Computed values

Compound	Symmetry	Case	Method	Remark	Result
thermal ALD of CuAl2 on Al/Cu-terminated θ-CuAl2(101) from Cu(acac)2, then AlH3(N(CH3)3)	-	doses: 10 Pa for 2 s then 100 Pa for 10 s, with 5 s purges, acac: acetylacetonate	a mean-field microkinetic model on rev-vdW-DF2 (worse than guessing on published processes)	this model missed its lab check; growth from the precursor alone may be false; the precursor already loosens a ligand as it lands; the model has no sink for the precursor's carbon, so any that stays limits growth; saturation is unsure, as dense layers rebuild the surface; the cycles deposit an excess of the co-reactant's metal, with solid Al2O3 favoured; the co-reactant alone keeps depositing its own metal	net GPC (Al, 100 °C) 460 atoms/nm²; net GPC (Cu, 100 °C) 0.00 atoms/nm²
amorphous In-Ga-Zn oxide (In:Ga:Zn = 1:1:2)	-	O atom (neighbours Ga at 1.84 Å (which has 4 O), Ga at 1.88 Å (4 O), Zn at 1.95 Å (4 O)), defect-free, quenched sample 7	LAK ΔSCF on r2SCAN geometries	not checked against measurements; a learned potential made the glass	O 1s XPS binding energy shift vs. the mean over O atoms in the defect-free film 0.47 eV
GaP	-	vacancy–S defect pair (Vac$_{\mathrm{Ga}}$–S$_{\mathrm{P}}$), q = -1, S = 1/2, approximate Cs symmetry	DD-PBE0 on HSE06 geometries	-	total spin population on the Ga atoms 0.11 electrons; total spin population on the P atoms 0.88 electrons; total spin population on the S atoms 0.01 electrons
amorphous 1:2:1 indium-gallium-zinc oxide	-	Ga atom (bonded to 5 O at 1.88 to 2.04 Å), defect-free quenched configuration #7	HSE06 on r2SCAN geometries	such values missed their lab check; a learned potential made the glass; the sign means little, as η is near 1	⁷¹Ga quadrupolar coupling constant C_Q 8.7 MHz
a regular Al-O bond near the interface of Al2O3 on 4H-SiC(0001)	-	1.3 Å into the amorphous Al2O3 from interface 1, the Si face, (0001), of 4H-SiC against Al2O3, total charge 0, reaction: Al-O + H2O → Al-OH + H-O	r2SCAN+rVV10	one path at one site in one model; an end point may not be fully relaxed; not checked against measurements	forward energy barrier 1.22 eV; E$_a$,rev 0.22 eV; E$_{FS}$ − E$_{IS}$ 1.00 eV
amorphous 4:2:3 indium-gallium-zinc oxide	-	O atom (neighbours In at 2.06 Å (which has 5 O), In at 2.17 Å (6 O), Zn at 2.17 Å (5 O), In at 2.18 Å (6 O)), sample 6, generated by quenching, no defect introduced, smeared by 1 eV, energy axis anchored to the peak position measured for ZnO	r2SCAN with a full core hole	not checked against measurements; a learned potential made the glass	peak absorption cross section at the oxygen K edge (1st peak out of 3) 1.10 Mb; peak absorption cross section at the oxygen K edge (2nd peak out of 3) 0.65 Mb; O K-edge XAS peak height (absolute cross section, 3rd of 3 peaks) 0.64 Mb
amorphous Ga$_2$O$_3$	-	Ga atom (bonded to 4 O; 2.96 Å from the defect) at an O vacancy (charge 0; the missing O was bonded to 3 Ga; nearest metals Ga at 1.4 Å, Ga at 1.7 Å, Ga at 2.3 Å, Ga at 3.0 Å and Ga at 3.6 Å)	LAK on r2SCAN geometries	such values missed their lab check; a learned potential made the glass; the sign means little, as η is near 1	⁷¹Ga quadrupolar coupling constant C_Q 15.5 MHz
amorphous 1:3:6 indium-gallium-zinc oxide	-	O atom (bonded to 1 Ga and 3 Zn; 2.79 Å from the defect) at an O vacancy holding one H (charge -1; as H on metal; the missing O was bonded to 1 In, 1 Ga and 2 Zn; nearest metals Zn at 1.9 Å, Zn at 2.0 Å, Ga at 2.0 Å, In at 2.2 Å and Zn at 2.8 Å)	LAK on r2SCAN geometries	such values missed their lab check; a learned potential made the glass; it may ionize in a larger cell; metals trap two of the electrons, and in HSE06 such forms are almost never as stable as charge +1	¹⁷O quadrupole coupling C_Q (eQV_zz/h) 3.09 MHz
ZnO	-	P at the O position (P$_{\mathrm{O}}$), net magnetization 0 μB (q = +3), 1 μB (q = +2), metastable geometry for q = +3	DFT-r2SCAN	the same atoms are lower as another defect; it has rearranged away from the named sites; one charge is never the lowest (negative U); this method missed its lab check	(2+/3+) triple donor level above the valence band 0.96 eV; (2+/3+) triple donor level below the conduction band 0.30 eV
Al$_2$Pt	#225	Y solute, Δμ$_i$ ≤ 0 and vacancy E$_f$ ≥ 0 as the only bounds on the rich limits, no limits from other compounds	PBEsol on r2SCAN geometries	the same calculation in r2SCAN missed its lab check; may not be converged with the cell's size; this route is in doubt	Q (V_Al mechanism, equilibrium, Pt-rich, from the most stable site) 1.58 eV; activation energy for Al-vacancy-mediated diffusion at equilibrium under Al-rich conditions, referenced to the most stable site 2.88 eV
pre-reactive complex for the protonolysis reaction AlCl₂F + HF → AlClF₂ + HCl in the gas phase	-	spin-zero state	PW6B95-D3(BJ)//ωB97X-D3(BJ)	not checked against measurements	enthalpy relative to the separated reactants at 298 K -58.4 kJ/mol
h-BN	-	H–O defect pair (H$_{\mathrm{i}}$–O$_{\mathrm{N}}$), at the measured lattice, charge +1, spin 1/2, about Cs symmetry, nucleus: O with 3 B at 1.47 to 1.55 Å, part of the defect, 2.21 Å from the atom with the most spin	DD-PBE0 on HSE06 geometries	-	Fermi contact hyperfine coupling a$_{iso}$ of ¹⁷O -30.6 MHz; ¹⁷O anisotropic HFCC A$_{aniso}$ (A∥ = A$_{iso}$ + 2A_aniso) -6.93 MHz; ¹⁷O quadrupole coupling constant 5.60 MHz; net unpaired spin inside the atomic Voronoi polyhedron 0.038 electrons
reaction SiBrCl$_3$* → SiBrCl$_2$* + Cl* on Si-terminated ZrSi$_2$(021) (axes c < a < b)	-	-	harmonic transition-state theory on r2SCAN+rVV10//rev-vdW-DF2	the same calculation in rev-vdW-DF2 missed its lab check on barriers; DFT didn't follow the whole path	log10 of the rate constant of the forward reaction in s⁻¹ at 200 °C 9.3; log10 of the rate constant of the forward reaction in s⁻¹ at 300 °C 9.8; log10 of the rate constant of the forward reaction in s⁻¹ at 400 °C 10.2; log10(k$_{rev}$/s⁻¹) at 300 °C, per site at unit coverages -5.9; common logarithm of the reaction probability per molecule striking the surface from the gas at 300 °C -3.5
amorphous In-Zn oxide (In:Zn = 1:3)	-	Zn atom (bonded to 4 O; 2.71 Å from the defect) at an O vacancy holding two H (charge +2; as one H on metal and a hydroxyl; the missing O was bonded to 4 Zn; nearest metals Zn at 1.9 Å, Zn at 1.9 Å, Zn at 2.1 Å, Zn at 3.2 Å and Zn at 3.4 Å)	DFT-r2SCAN	not checked against measurements; a learned potential made the glass; without the cell's charged background, about 0.2 eV higher per unit of positive charge; with the core hole its sign may differ	initial-state Zn 1s core-level shift (CLS) from the mean Zn binding energy in the defect-free film 0.07 eV; initial-state zinc 1s core-electron binding energy minus that of the same atom without the defect -0.04 eV
freestanding (101)-oriented monoclinic ZrO$_2$ (P21/c) thin film with a thickness of 8 cation layers	-	adsorbate density 3 H$_2$O/42 Å² on each face	r2SCAN+rVV10	not checked against measurements	average bond length d$_{avg}$ between surface H$_2$O and its 1 coordinating cation 2.38 angstrom; average Bader charge of surface H$_2$O bonded to 1 cation 0.02 e
solid Ga(hfac)(Me)2	-	molecular crystal, space group I41/a, 8 formula units per primitive cell, hypothetical packing copied from the In analogue, an ordered model of a disordered crystal	rev-vdW-DF2	this method missed its lab check on differences between like compounds; probably too high, as the crystal has no thermal expansion or disorder	sublimation entropy ΔS$_{sub}$ at 298 K and 1 bar 221 J/(mol K)